## (0001)-oriented α-Al<sub>2</sub>O<sub>3</sub> with a hydroxylated surface (15.3 bridging OH sites/nm²), band of the Mo-Cl stretch of Cl bonded to Mo (the lower in wavenumber of 2 such; one mode per cell) at the reacting site after the step O-MoCl4* + H2O → O-MoCl3(OH)* + HCl (earlier: MoCl5 binds at O-H and loses Cl as HCl), A<sub>cell</sub> = 1.4 nm²
PBEsol results
remark: not checked against measurements; the product may have lower forms; less sure, as it couples to atoms that were held
IR intensity per cell with the field normal to the surface: 0.9 km/mol